Relaxed structures from a DFT study of Ru on Zn's site in MgZnO2 (Pmc21)

They can include metastable forms and reference structures, such as a clean host or a free molecule. Learned potentials proposed many of the starting structures, and made any amorphous part.

A periodic cell (Mg16O32RuZn15, atomic moments summing to 3.7 μB), relaxed in r2SCAN with forces of up to 0.23 eV/Å left:
64
Lattice="-6.5291 5.614 5.1527 -6.5291 5.614 -5.1527 -6.5291 -5.614 5.1527" pbc="T T T"
Mg -6.542 4.646 -2.587
O -4.908 3.743 -1.992
O -8.179 3.757 -1.989
O -9.806 6.538 -1.979
Mg -9.794 0.95 -0.024
Mg -13.066 0.95 0.019
Mg -6.537 0.956 -0.009
Mg -3.269 0.962 -0.011
Zn -8.17 3.749 -0.004
Zn -4.907 3.742 -0.003
Zn -11.431 3.754 -0.013
Mg -9.793 6.58 -0.013
Zn -11.439 9.356 -0.005
O -11.426 1.868 0.497
O -8.169 1.861 0.579
O -4.905 1.857 0.573
O -13.073 4.712 0.576
O -9.8 4.71 0.591
O -6.535 4.693 0.605
O -11.425 7.476 0.586
O -13.067 10.298 0.597
Mg -9.774 -1.065 2.544
Mg -13.142 4.726 2.538
Mg -6.538 -0.953 2.589
Mg -3.27 -0.942 2.574
Zn -14.7 1.866 2.565
Zn -8.126 1.87 2.557
Zn -4.894 1.865 2.559
Mg -6.542 4.649 2.576
Mg -9.79 4.709 2.557
Zn -14.715 7.502 2.579
Zn -11.439 7.475 2.573
Ru -11.197 1.975 2.756
O -4.898 -1.859 3.144
O -8.139 -1.907 3.163
O -9.622 0.736 3.247
O -13.131 0.878 3.178
O -6.515 0.921 3.172
O -14.706 3.75 3.162
O -8.188 3.747 3.155
O -4.921 3.738 3.164
O -11.493 3.974 3.201
O -16.33 6.518 3.155
O -13.087 6.57 3.176
O -9.79 6.561 3.173
Zn -8.17 -1.876 5.146
Mg -13.061 0.949 5.136
Mg -6.528 0.97 5.136
Zn -14.685 3.744 5.146
Zn -8.171 3.747 5.149
Mg -9.766 0.913 5.222
Zn -11.441 3.77 5.208
O -8.172 -3.753 5.733
O -14.687 1.862 5.733
O -11.417 1.859 5.737
O -8.155 1.87 5.744
O -16.328 4.688 5.737
O -9.802 -0.955 5.785
O -13.078 4.708 5.773
O -9.795 4.705 5.754
Mg -9.818 -0.978 7.748
Zn -14.667 1.843 7.718
Zn -11.441 1.863 7.746
O -13.057 0.895 8.341

A periodic cell (Mg16O32RuZn15, charge +2), relaxed in r2SCAN:
64
Lattice="-6.5291 5.614 5.1527 -6.5291 5.614 -5.1527 -6.5291 -5.614 5.1527" pbc="T T T"
Mg -6.535 4.57 -2.631
Mg -9.783 4.656 -2.546
O -8.156 3.747 -1.98
O -4.896 3.765 -1.978
O -9.791 6.526 -1.956
Mg -13.05 0.959 0.046
Mg -9.802 0.959 0.046
Mg -6.527 0.953 -0.001
Mg -3.265 0.953 0
Zn -11.426 3.729 0.037
Zn -8.154 3.743 0.001
Zn -4.897 3.738 0.017
Mg -13.043 6.578 0.014
Mg -9.808 6.578 0.015
Zn -11.425 9.347 -0.007
O -8.163 1.859 0.581
O -4.896 1.852 0.591
O -13.052 4.688 0.58
O -9.799 4.687 0.581
O -6.531 4.681 0.635
O -11.425 7.483 0.609
O -13.058 10.309 0.579
O -11.426 1.855 0.828
Mg -9.787 -1.041 2.523
Zn -14.808 1.916 2.526
Zn -8.043 1.915 2.526
Mg -13.107 4.693 2.529
Mg -9.743 4.695 2.529
Mg -6.539 -0.958 2.607
Zn -4.896 1.864 2.572
Mg -16.327 4.649 2.611
Mg -6.523 4.649 2.611
Zn -14.679 7.481 2.595
Zn -11.425 7.482 2.586
Ru -11.428 1.84 2.941
O -11.425 3.72 3.13
O -8.166 -1.866 3.173
O -4.896 -1.891 3.166
O -13.063 0.905 3.153
O -9.79 0.908 3.152
O -6.53 0.912 3.196
O -14.671 3.742 3.17
O -8.18 3.741 3.17
O -4.896 3.736 3.168
O -16.348 6.548 3.185
O -13.052 6.52 3.184
O -9.799 6.521 3.186
Zn -8.168 -1.871 5.153
Mg -13.128 0.906 5.203
Mg -9.724 0.905 5.202
O -11.425 1.86 5.239
Zn -14.686 3.743 5.16
Zn -8.166 3.743 5.16
Zn -11.426 3.832 5.25
O -8.159 -3.755 5.735
O -16.322 4.696 5.732
O -9.791 -0.934 5.787
O -14.701 1.865 5.759
O -8.151 1.864 5.758
O -13.063 4.697 5.782
O -9.788 4.696 5.782
Zn -14.702 1.867 7.748
Zn -11.426 1.865 7.835
O -13.032 0.934 8.338

A periodic cell (Mg16O32RuZn15, charge +2, atomic moments summing to 1.9 μB), relaxed in r2SCAN with forces of up to 0.19 eV/Å left:
64
Lattice="-6.5291 5.614 5.1527 -6.5291 5.614 -5.1527 -6.5291 -5.614 5.1527" pbc="T T T"
Mg -6.515 4.588 -2.607
Mg -9.784 4.674 -2.553
O -4.909 3.726 -1.958
O -8.16 3.769 -1.977
O -9.776 6.539 -1.955
Mg -6.528 0.956 0.002
Mg -3.26 0.965 0.006
Zn -8.154 3.748 0.005
Zn -4.91 3.727 0.029
Mg -13.041 6.588 0.007
Mg -9.781 6.588 0.014
Zn -11.446 9.323 -0.016
Mg -13.049 0.945 0.117
Mg -9.764 0.926 0.078
Zn -11.426 3.78 0.065
O -4.897 1.845 0.598
O -8.154 1.866 0.598
O -13.08 4.699 0.561
O -9.788 4.704 0.592
O -6.53 4.712 0.629
O -11.415 7.465 0.616
O -13.063 10.285 0.596
O -11.383 1.877 0.813
Mg -9.796 -1.136 2.509
Zn -14.754 1.911 2.548
Zn -8.075 1.884 2.545
Mg -13.177 4.733 2.51
Mg -9.778 4.725 2.54
Mg -6.543 -0.956 2.615
Zn -4.891 1.861 2.575
Mg -16.357 4.641 2.622
Mg -6.555 4.644 2.608
Zn -14.702 7.509 2.589
Zn -11.445 7.461 2.598
Ru -11.308 1.926 2.905
O -9.787 0.753 3.1
O -13.003 0.928 3.086
O -11.522 3.835 3.073
O -8.151 -1.9 3.171
O -4.892 -1.874 3.183
O -6.532 0.916 3.194
O -14.702 3.749 3.176
O -8.226 3.726 3.167
O -4.93 3.732 3.165
O -16.34 6.539 3.218
O -13.091 6.546 3.188
O -9.789 6.544 3.191
O -11.369 1.897 5.036
Zn -8.185 -1.885 5.147
Mg -13.084 0.92 5.122
Mg -9.704 0.867 5.156
Zn -14.677 3.733 5.155
Zn -8.173 3.741 5.161
Zn -11.437 3.863 5.231
O -8.157 -3.755 5.749
O -8.165 1.857 5.748
O -16.331 4.654 5.721
O -9.803 -0.942 5.801
O -14.651 1.852 5.755
O -13.068 4.697 5.79
O -9.796 4.699 5.771
Zn -14.671 1.842 7.749
Zn -11.428 1.868 8.041
O -13.03 0.91 8.4

A periodic cell (Mg16O32RuZn15, charge +4, atomic moments summing to 1.9 μB), relaxed in r2SCAN with forces of up to 0.16 eV/Å left:
64
Lattice="-6.5291 5.614 5.1527 -6.5291 5.614 -5.1527 -6.5291 -5.614 5.1527" pbc="T T T"
Mg -6.531 4.497 -2.644
Mg -9.776 4.661 -2.56
O -8.165 3.749 -1.984
O -4.898 3.762 -1.956
O -9.796 6.516 -1.949
Mg -13.112 0.931 0.048
Mg -9.745 0.931 0.048
Mg -6.518 0.957 -0.014
Mg -3.279 0.956 -0.013
Zn -8.143 3.746 -0.015
Zn -4.9 3.715 0.032
Zn -11.428 3.851 0.015
Mg -13.048 6.588 0.018
Mg -9.807 6.588 0.02
Zn -11.428 9.329 -0.029
O -4.898 1.842 0.606
O -8.152 1.867 0.591
O -13.067 4.684 0.581
O -9.788 4.683 0.582
O -6.526 4.7 0.618
O -11.427 7.482 0.611
O -13.049 10.306 0.586
O -11.429 1.855 0.918
Mg -9.795 -1.117 2.509
Zn -14.921 1.978 2.499
Zn -7.935 1.977 2.5
Mg -13.162 4.728 2.518
Mg -9.692 4.728 2.518
Mg -6.548 -0.952 2.592
Zn -4.898 1.863 2.576
Mg -16.345 4.664 2.599
Mg -6.509 4.663 2.6
Zn -14.678 7.488 2.588
Zn -11.427 7.481 2.582
Ru -11.431 1.852 2.87
O -12.996 0.96 3.043
O -9.862 0.962 3.043
O -11.427 3.656 3.004
O -8.16 -1.864 3.168
O -4.898 -1.87 3.169
O -6.529 0.903 3.202
O -4.897 3.735 3.158
O -14.688 3.753 3.173
O -8.165 3.753 3.173
O -13.056 6.53 3.177
O -9.797 6.53 3.178
O -16.34 6.553 3.206
O -11.428 1.882 4.932
Zn -8.182 -1.867 5.137
Mg -13.135 0.91 5.208
Mg -9.721 0.91 5.207
Zn -14.707 3.742 5.156
Zn -8.148 3.741 5.156
Zn -11.427 3.839 5.322
O -8.175 -3.746 5.743
O -8.168 1.869 5.749
O -16.335 4.692 5.738
O -9.8 -0.915 5.77
O -14.687 1.87 5.75
O -13.062 4.679 5.753
O -9.792 4.678 5.753
Zn -14.706 1.876 7.742
Zn -11.428 1.875 8.061
O -13.044 0.939 8.358

A periodic cell (Mg16O32RuZn15, charge -2), relaxed in r2SCAN with forces of up to 0.34 eV/Å left:
64
Lattice="-6.5291 5.614 5.1527 -6.5291 5.614 -5.1527 -6.5291 -5.614 5.1527" pbc="T T T"
Mg -6.428 4.695 -2.537
O -4.924 3.484 -2.079
O -8.131 3.796 -2.025
O -9.861 6.569 -2.021
Mg -3.265 0.952 -0.075
Zn -4.815 3.816 -0.078
Mg -9.727 6.597 -0.057
Mg -6.485 0.96 -0.035
Zn -8.084 3.781 -0.025
Zn -11.398 3.859 0.018
Zn -11.438 9.348 0.011
Mg -13.037 1.002 0.14
Mg -9.78 1.021 0.172
O -8.067 1.915 0.489
O -4.864 1.892 0.537
O -13.095 4.754 0.534
O -11.416 7.428 0.495
O -11.432 2.017 0.599
O -9.718 4.747 0.55
O -6.466 4.742 0.587
O -13.029 10.318 0.63
Mg -6.549 -0.907 2.546
Mg -3.247 -0.92 2.539
Zn -14.783 1.924 2.514
Zn -4.975 1.907 2.522
Mg -13.083 4.609 2.496
Mg -9.719 4.569 2.513
Zn -11.423 7.293 2.485
Mg -9.889 -1.003 2.561
Zn -8.451 1.881 2.57
Mg -6.469 4.735 2.561
Zn -14.677 7.499 2.642
Ru -10.986 1.645 2.703
Mg -16.311 4.705 2.72
O -13.214 0.986 3.044
O -11.418 3.797 3.026
O -8.191 -1.848 3.117
O -6.624 0.977 3.107
O -9.741 6.463 3.111
O -4.899 -1.758 3.181
O -14.688 3.766 3.192
O -8.046 3.826 3.167
O -4.891 3.768 3.182
O -13.073 6.451 3.15
O -16.326 6.586 3.297
O -10.909 0.14 3.857
Mg -12.889 0.967 4.995
Zn -11.38 3.716 5.026
Zn -8.188 -1.837 5.118
Mg -6.575 0.999 5.072
Zn -8.135 3.754 5.129
Zn -14.629 3.736 5.168
Mg -9.834 0.946 5.29
O -8.203 -3.718 5.674
O -14.592 1.839 5.708
O -16.301 4.661 5.722
O -12.999 4.7 5.726
O -9.783 4.709 5.716
O -8.172 1.877 5.787
O -9.724 -0.94 5.933
O -11.423 1.956 5.897
Zn -14.639 1.844 7.703
Zn -11.424 1.944 7.854
O -13.028 0.959 8.441

A periodic cell (Mg16O32RuZn15, charge -2, atomic moments summing to 2 μB), relaxed in r2SCAN with forces of up to 0.35 eV/Å left:
64
Lattice="-6.5291 5.614 5.1527 -6.5291 5.614 -5.1527 -6.5291 -5.614 5.1527" pbc="T T T"
Mg -6.464 4.661 -2.593
O -4.934 3.534 -2.069
O -8.156 3.811 -2.021
O -9.85 6.581 -2.008
Mg -3.248 0.962 -0.068
Zn -4.799 3.821 -0.076
Mg -6.481 0.971 -0.05
Zn -8.085 3.816 -0.023
Zn -11.399 3.874 0.025
Mg -9.72 6.605 -0.042
Zn -11.454 9.319 0.005
Mg -9.752 0.948 0.098
Mg -13.03 0.973 0.114
O -8.077 1.928 0.431
O -4.86 1.889 0.533
O -11.403 2.003 0.522
O -13.093 4.752 0.543
O -11.421 7.412 0.515
O -6.448 4.747 0.58
O -9.728 4.753 0.571
O -13.059 10.286 0.585
Mg -9.908 -0.972 2.51
Mg -3.263 -0.904 2.545
Ru -10.946 1.452 2.511
Zn -14.74 1.899 2.523
Zn -8.419 1.869 2.49
Zn -4.971 1.89 2.515
Mg -13.083 4.644 2.514
Mg -9.761 4.609 2.541
Zn -11.423 7.323 2.507
Mg -6.574 -0.889 2.571
Mg -6.492 4.72 2.553
Zn -14.688 7.529 2.645
Mg -16.314 4.64 2.769
O -13.178 0.929 3.038
O -8.216 -1.832 3.125
O -6.641 0.997 3.118
O -8.09 3.8 3.132
O -11.444 3.926 3.142
O -13.094 6.498 3.139
O -9.73 6.51 3.117
O -4.915 -1.738 3.192
O -14.659 3.739 3.194
O -4.926 3.743 3.179
O -16.334 6.56 3.229
O -10.769 0.248 3.965
Mg -12.839 0.97 4.984
Zn -8.191 -1.842 5.126
Mg -6.584 1 5.086
Zn -8.17 3.745 5.096
Zn -11.408 3.759 5.066
Zn -14.581 3.701 5.166
Mg -9.856 0.925 5.493
O -16.281 4.587 5.633
O -8.175 -3.726 5.683
O -14.562 1.812 5.706
O -9.772 4.726 5.734
O -8.184 1.882 5.781
O -13.028 4.739 5.768
O -11.439 2.004 5.934
O -9.723 -0.995 5.987
Zn -14.63 1.869 7.699
Zn -11.452 1.964 7.881
O -13.04 0.944 8.431

A periodic cell (Mg16O32RuZn15, charge -1, atomic moments summing to 2.9 μB), relaxed in r2SCAN with forces of up to 0.36 eV/Å left:
64
Lattice="-6.5291 5.614 5.1527 -6.5291 5.614 -5.1527 -6.5291 -5.614 5.1527" pbc="T T T"
Mg -6.518 4.694 -2.569
O -4.912 3.7 -1.995
O -8.171 3.787 -1.997
O -9.846 6.553 -1.985
Mg -6.513 0.932 -0.021
Mg -3.289 0.934 -0.039
Mg -13.101 0.955 0.047
Mg -9.803 1.008 0.019
Zn -4.897 3.748 -0.005
Zn -11.441 3.788 -0.003
Zn -8.152 3.78 -0.01
Mg -9.799 6.587 -0.02
Zn -11.443 9.37 0.001
O -11.486 1.905 0.464
O -8.112 1.882 0.507
O -4.902 1.858 0.561
O -13.103 4.73 0.56
O -9.793 4.725 0.576
O -6.513 4.734 0.584
O -11.441 7.478 0.567
O -13.061 10.304 0.616
Zn -8.217 1.935 2.52
Zn -4.928 1.883 2.55
Mg -13.129 4.667 2.529
Mg -9.78 -1.088 2.553
Mg -6.561 -0.934 2.59
Mg -3.275 -0.927 2.563
Ru -10.873 1.822 2.614
Zn -14.725 1.881 2.561
Mg -9.807 4.58 2.554
Mg -16.346 4.663 2.637
Mg -6.507 4.693 2.557
Zn -11.449 7.433 2.557
Zn -14.687 7.52 2.626
O -8.141 -1.951 3.147
O -13.176 0.924 3.148
O -6.563 0.96 3.14
O -9.814 6.487 3.144
O -4.91 -1.815 3.157
O -14.726 3.763 3.177
O -8.107 3.811 3.182
O -4.915 3.754 3.172
O -11.519 3.862 3.17
O -13.08 6.521 3.168
O -16.331 6.55 3.182
O -9.505 0.606 3.425
Zn -8.192 -1.877 5.132
Mg -13.04 0.995 5.08
Mg -6.564 0.988 5.112
Zn -11.451 3.727 5.135
Zn -14.685 3.745 5.154
Zn -8.166 3.753 5.155
Mg -9.777 0.92 5.323
O -8.22 -3.752 5.718
O -14.691 1.862 5.733
O -16.327 4.711 5.742
O -9.815 4.689 5.745
O -9.806 -0.968 5.837
O -11.429 1.865 5.8
O -8.154 1.891 5.795
O -13.071 4.695 5.774
Zn -14.686 1.79 7.719
Zn -11.458 1.902 7.791
O -13.058 0.911 8.371

A periodic cell (Mg16O32RuZn15, charge +1, atomic moments summing to 0.9 μB), relaxed in r2SCAN with forces of up to 0.20 eV/Å left:
64
Lattice="-6.5291 5.614 5.1527 -6.5291 5.614 -5.1527 -6.5291 -5.614 5.1527" pbc="T T T"
Mg -6.523 4.553 -2.623
Mg -9.784 4.666 -2.542
O -8.166 3.737 -1.98
O -4.897 3.715 -1.975
O -9.786 6.539 -1.965
Mg -6.541 0.963 0.006
Mg -3.251 0.964 0.007
Zn -8.149 3.739 0.004
Zn -4.897 3.736 0.012
Mg -13.056 6.588 0
Mg -9.794 6.586 0.001
Zn -11.427 9.328 -0.01
Mg -13.036 0.955 0.068
Mg -9.815 0.953 0.069
Zn -11.426 3.757 0.051
O -4.897 1.847 0.583
O -8.175 1.861 0.593
O -13.07 4.708 0.573
O -9.782 4.707 0.575
O -6.525 4.678 0.645
O -11.425 7.464 0.609
O -13.057 10.286 0.572
O -11.425 1.896 0.782
Mg -9.798 -1.064 2.529
Mg -13.108 4.72 2.531
Mg -9.746 4.72 2.531
Mg -6.538 -0.948 2.611
Zn -14.709 1.865 2.562
Zn -8.143 1.864 2.562
Zn -4.896 1.859 2.564
Mg -16.325 4.637 2.618
Mg -6.528 4.637 2.616
Zn -14.709 7.482 2.587
Zn -11.426 7.451 2.595
Ru -11.423 1.932 2.926
O -8.155 -1.879 3.173
O -4.896 -1.886 3.166
O -13.078 0.8 3.151
O -9.769 0.794 3.152
O -6.535 0.926 3.187
O -14.665 3.734 3.167
O -8.189 3.733 3.166
O -4.897 3.728 3.168
O -11.428 3.931 3.157
O -16.358 6.536 3.2
O -13.084 6.548 3.189
O -9.768 6.548 3.189
Mg -13.097 0.894 5.146
Mg -9.751 0.891 5.147
Zn -8.173 -1.875 5.156
Zn -14.673 3.735 5.156
Zn -8.18 3.736 5.156
Zn -11.427 3.871 5.212
O -11.423 1.896 5.289
O -8.147 -3.753 5.746
O -14.675 1.851 5.748
O -8.175 1.853 5.748
O -16.325 4.67 5.725
O -9.796 -0.939 5.799
O -13.078 4.713 5.794
O -9.775 4.713 5.793
Zn -14.671 1.866 7.74
Zn -11.426 1.869 7.811
O -13.022 0.922 8.352

A periodic cell (Mg16O32RuZn15, charge +1, atomic moments summing to 2.8 μB), relaxed in r2SCAN with forces of up to 0.13 eV/Å left:
64
Lattice="-6.5291 5.614 5.1527 -6.5291 5.614 -5.1527 -6.5291 -5.614 5.1527" pbc="T T T"
Mg -6.546 4.556 -2.61
Mg -9.789 4.67 -2.548
O -8.186 3.723 -1.978
O -4.898 3.738 -1.969
O -9.819 6.533 -1.954
Mg -6.525 0.956 0
Mg -3.267 0.958 0.001
Zn -8.146 3.74 0.001
Zn -4.898 3.747 0.019
Mg -13.051 6.588 0.007
Mg -9.795 6.588 0.009
Zn -11.427 9.33 -0.01
Mg -13.07 0.938 0.137
Mg -9.773 0.934 0.123
Zn -11.424 3.778 0.077
O -8.141 1.868 0.591
O -4.897 1.859 0.583
O -13.075 4.705 0.577
O -9.776 4.705 0.58
O -6.526 4.699 0.64
O -11.424 7.468 0.618
O -13.061 10.266 0.587
O -11.416 1.876 0.773
Mg -9.777 -1.07 2.538
Mg -13.127 4.722 2.533
Mg -9.74 4.717 2.537
Mg -6.535 -0.946 2.605
Zn -14.76 1.882 2.563
Zn -8.093 1.884 2.56
Zn -4.898 1.867 2.567
Mg -16.332 4.651 2.611
Mg -6.526 4.654 2.613
Zn -14.71 7.477 2.59
Zn -11.427 7.466 2.601
Ru -11.404 1.939 2.887
O -13.198 0.801 3.102
O -9.661 0.792 3.101
O -11.439 3.945 3.1
O -8.137 -1.894 3.173
O -4.897 -1.872 3.193
O -6.509 0.92 3.196
O -14.686 3.749 3.171
O -8.174 3.748 3.171
O -4.9 3.741 3.166
O -13.081 6.552 3.187
O -9.773 6.55 3.188
O -16.34 6.527 3.253
O -11.419 1.861 5.023
Mg -13.129 0.893 5.077
Mg -9.715 0.889 5.087
Zn -8.176 -1.876 5.152
Zn -14.67 3.73 5.156
Zn -8.18 3.734 5.156
Zn -11.426 3.84 5.163
O -8.18 -3.745 5.744
O -16.319 4.651 5.736
O -9.795 -0.919 5.791
O -14.67 1.851 5.759
O -8.175 1.853 5.755
O -13.054 4.695 5.781
O -9.797 4.695 5.779
Zn -14.668 1.856 7.747
Zn -11.426 1.865 8.089
O -13.038 0.912 8.415

A periodic cell (Mg16O32RuZn15, charge +3, atomic moments summing to 2.8 μB), relaxed in r2SCAN with forces of up to 0.19 eV/Å left:
64
Lattice="-6.5291 5.614 5.1527 -6.5291 5.614 -5.1527 -6.5291 -5.614 5.1527" pbc="T T T"
Mg -6.534 4.571 -2.615
Mg -9.79 4.67 -2.571
O -8.17 3.773 -1.983
O -4.91 3.763 -1.964
O -9.786 6.527 -1.954
Mg -6.514 0.954 -0.011
Mg -3.27 0.96 -0.008
Zn -4.911 3.724 0.024
Zn -8.154 3.752 -0.007
Zn -11.433 3.852 0.042
Mg -13.038 6.589 0.009
Mg -9.788 6.588 0.018
Zn -11.451 9.329 -0.026
Mg -13.081 0.938 0.08
Mg -9.731 0.915 0.063
O -4.895 1.848 0.599
O -8.14 1.871 0.582
O -13.088 4.691 0.568
O -9.791 4.693 0.599
O -6.531 4.724 0.605
O -11.416 7.475 0.608
O -13.063 10.305 0.601
O -11.373 1.854 0.907
Mg -9.787 -1.126 2.505
Zn -7.993 1.932 2.513
Zn -14.844 1.96 2.525
Mg -13.193 4.729 2.513
Mg -9.77 4.717 2.544
Mg -6.547 -0.957 2.598
Zn -4.892 1.865 2.575
Mg -6.549 4.661 2.588
Zn -14.679 7.511 2.59
Zn -11.439 7.485 2.584
Ru -11.35 1.862 2.871
O -11.537 3.754 3.041
O -9.75 0.822 3.057
O -13.036 1.015 3.055
O -8.152 -1.892 3.165
O -4.897 -1.871 3.189
O -6.521 0.906 3.195
O -8.209 3.742 3.164
O -4.935 3.74 3.156
O -14.727 3.768 3.174
O -13.069 6.541 3.178
O -9.801 6.539 3.181
O -16.333 6.553 3.218
O -11.357 1.867 4.92
Zn -8.193 -1.886 5.135
Mg -13.105 0.933 5.147
Mg -9.668 0.867 5.148
Zn -14.701 3.739 5.151
Zn -8.159 3.742 5.155
Zn -11.441 3.855 5.219
O -8.166 -3.756 5.744
O -14.662 1.863 5.749
O -16.342 4.666 5.726
O -9.807 4.681 5.746
O -9.805 -0.934 5.782
O -8.155 1.866 5.751
O -13.064 4.681 5.766
Zn -14.693 1.855 7.741
Mg -9.844 -0.952 7.757
Zn -11.422 1.873 8.074
O -13.035 0.928 8.383

A periodic cell (Mg16O32RuZn15, charge +2), relaxed in r2SCAN with forces of up to 0.16 eV/Å left:
64
Lattice="-6.5291 5.614 5.1527 -6.5291 5.614 -5.1527 -6.5291 -5.614 5.1527" pbc="T T T"
Mg -6.539 4.587 -2.64
Mg -9.79 4.664 -2.559
O -8.159 3.759 -1.994
O -4.899 3.782 -1.987
O -9.788 6.536 -1.97
Mg -13.048 0.976 0.009
Mg -9.81 0.976 0.013
Mg -6.533 0.965 -0.009
Mg -3.265 0.965 -0.009
Zn -4.899 3.743 0.01
Zn -11.429 3.756 0.004
Zn -8.158 3.753 -0.014
Mg -13.043 6.593 0
Mg -9.814 6.592 0.001
Zn -11.428 9.362 -0.017
O -8.174 1.869 0.57
O -4.899 1.859 0.582
O -13.055 4.702 0.568
O -9.802 4.701 0.569
O -6.536 4.685 0.624
O -11.429 7.499 0.601
O -13.059 10.331 0.568
O -11.43 1.875 0.834
Mg -9.79 -1.026 2.512
Zn -14.805 1.93 2.515
Zn -8.049 1.934 2.513
Mg -13.112 4.709 2.518
Mg -9.744 4.712 2.519
Mg -6.538 -0.95 2.594
Zn -4.898 1.869 2.563
Mg -16.334 4.662 2.602
Mg -6.522 4.662 2.601
Zn -14.687 7.488 2.585
Zn -11.431 7.498 2.581
Ru -11.427 1.86 2.915
O -4.9 -1.894 3.147
O -11.428 3.741 3.13
O -8.17 -1.854 3.159
O -13.059 0.922 3.159
O -9.797 0.925 3.155
O -6.538 0.923 3.182
O -4.899 3.741 3.159
O -14.674 3.756 3.161
O -8.182 3.758 3.162
O -13.056 6.534 3.176
O -9.803 6.536 3.176
O -16.361 6.564 3.161
Zn -8.17 -1.861 5.139
Mg -13.131 0.915 5.208
Mg -9.726 0.916 5.203
Zn -14.693 3.752 5.152
Zn -11.428 3.842 5.244
Zn -8.164 3.752 5.153
O -11.429 1.867 5.368
O -8.153 -3.745 5.723
O -14.708 1.875 5.747
O -8.15 1.875 5.747
O -16.327 4.717 5.721
O -9.791 -0.927 5.777
O -13.069 4.706 5.767
O -9.788 4.707 5.767
Zn -14.702 1.877 7.738
Zn -11.428 1.874 7.681
O -13.026 0.951 8.309

A periodic cell (Mg16O32RuZn15, charge +1, atomic moments summing to 0.9 μB), relaxed in r2SCAN with forces of up to 0.17 eV/Å left:
64
Lattice="-6.5291 5.614 5.1527 -6.5291 5.614 -5.1527 -6.5291 -5.614 5.1527" pbc="T T T"
Mg -6.573 4.573 -2.644
Mg -9.808 4.671 -2.553
O -8.191 3.732 -1.996
O -4.906 3.795 -1.997
O -9.842 6.55 -1.978
Mg -9.842 0.994 0.028
Mg -6.55 0.973 -0.014
Mg -3.285 0.967 -0.013
Zn -11.445 3.743 0.016
Zn -8.162 3.755 -0.019
Zn -4.905 3.76 -0.003
Mg -9.834 6.599 -0.011
Zn -11.424 9.369 -0.017
O -8.185 1.876 0.563
O -4.916 1.875 0.567
O -13.066 4.712 0.579
O -9.805 4.71 0.553
O -6.542 4.684 0.633
O -11.448 7.503 0.597
O -13.065 10.323 0.557
O -11.485 1.87 0.791
Mg -9.803 -0.939 2.538
Zn -14.81 1.909 2.525
Zn -8.1 1.942 2.53
Mg -13.055 4.701 2.541
Mg -9.726 4.72 2.514
Mg -6.538 -0.928 2.58
Zn -4.928 1.895 2.551
Mg -16.318 4.684 2.583
Mg -6.507 4.687 2.603
Zn -14.711 7.473 2.587
Zn -11.426 7.51 2.581
Ru -11.544 1.847 2.892
O -9.752 0.993 3.149
O -14.665 3.765 3.149
O -11.347 3.837 3.143
O -4.917 -1.885 3.155
O -8.178 -1.816 3.153
O -13.243 0.809 3.169
O -6.544 0.941 3.178
O -8.147 3.79 3.159
O -4.881 3.766 3.155
O -13.061 6.549 3.17
O -16.386 6.569 3.174
O -9.794 6.56 3.17
Zn -8.18 -1.839 5.136
Mg -9.764 0.96 5.149
Zn -14.698 3.763 5.147
Zn -8.177 3.757 5.141
Mg -6.553 -4.638 5.162
Mg -13.175 0.904 5.173
Mg -6.539 0.983 5.15
Zn -11.422 3.841 5.171
O -11.483 1.865 5.451
O -8.186 -3.724 5.712
O -14.735 1.887 5.747
O -8.173 1.881 5.75
O -16.33 4.728 5.731
O -9.805 -0.891 5.757
O -13.066 4.714 5.754
O -9.79 4.715 5.777
Zn -11.448 1.889 7.648
Zn -14.707 1.916 7.737
O -13.046 0.97 8.316

A periodic cell (Mg16O32RuZn15, charge -1, atomic moments summing to 2.9 μB), relaxed in r2SCAN with forces of up to 0.38 eV/Å left:
64
Lattice="-6.5291 5.614 5.1527 -6.5291 5.614 -5.1527 -6.5291 -5.614 5.1527" pbc="T T T"
Mg -9.805 4.698 -2.561
Mg -6.527 4.697 -2.548
O -4.918 3.708 -1.987
O -8.177 3.789 -1.976
O -9.841 6.565 -1.965
Mg -9.785 0.976 0.018
Mg -6.527 0.95 0.001
Mg -3.275 0.95 -0.016
Zn -11.423 3.762 0.038
Zn -8.163 3.776 0.014
Zn -4.896 3.752 0.001
Mg -9.794 6.595 0.002
Zn -11.453 9.374 0
Mg -13.058 0.97 0.088
O -11.416 1.883 0.529
O -8.136 1.882 0.565
O -4.899 1.865 0.573
O -13.092 4.733 0.565
O -9.79 4.738 0.603
O -6.512 4.732 0.596
O -11.437 7.488 0.586
O -13.062 10.309 0.638
Mg -9.783 -1.119 2.533
Mg -13.174 4.72 2.527
Mg -6.557 -0.927 2.606
Zn -14.715 1.882 2.58
Zn -4.922 1.888 2.563
Zn -8.198 1.968 2.571
Mg -9.803 4.602 2.582
Mg -16.352 4.678 2.614
Mg -6.491 4.721 2.567
Zn -11.453 7.439 2.576
Zn -14.715 7.535 2.603
Ru -10.916 2.007 2.797
O -8.139 -1.938 3.161
O -4.908 -1.804 3.188
O -13.16 0.93 3.175
O -6.558 0.966 3.161
O -14.739 3.771 3.173
O -8.085 3.848 3.192
O -4.91 3.762 3.171
O -11.57 3.958 3.191
O -9.807 6.508 3.166
O -16.326 6.55 3.194
O -13.104 6.56 3.186
O -9.557 0.617 3.288
Zn -8.183 -1.871 5.141
Mg -13.038 0.994 5.107
Mg -6.548 0.992 5.126
Mg -9.787 0.942 5.23
Zn -14.677 3.743 5.151
Zn -11.44 3.746 5.168
Zn -8.17 3.763 5.161
O -8.196 -3.743 5.736
O -16.325 4.69 5.734
O -9.801 -0.936 5.807
O -14.684 1.867 5.753
O -11.428 1.87 5.822
O -8.162 1.884 5.771
O -13.073 4.707 5.789
O -9.809 4.708 5.772
Zn -14.67 1.801 7.739
Zn -11.443 1.916 7.807
O -13.043 0.931 8.404
